| formula | symmetry | theory | remark | excess enthalpy over a mechanical mixture of R$\bar{3}$ Sn$_{2}$O$_{3}$ and R$\bar{3}$ Ge$_{2}$O$_{3}$ [meV atom⁻¹] |
|---|---|---|---|---|
| SnGe$_{3}$O$_{6}$ | R3, No. 146 | r2SCANh | doubtful: it includes the strain energy of another functional's geometry | 67.64 |